formula & system & theory & breaking N–N bond length in the transition state [Å] & ν_imag of the transition state (magnitude, slab frozen) [cm⁻¹] & Q_ads^TS (Bader, net) [e] & ZPE correction to the forward barrier [eV] \\
\hline
reaction N2H4* → 2 NH2* on Ru(0001) precovered with 2.9 tmm per nm² & 1.02 nm² cell, tmm: trimethylenemethane & rev-vdW-DF2 & 1.86 & 400 & -0.12 & -0.11 \\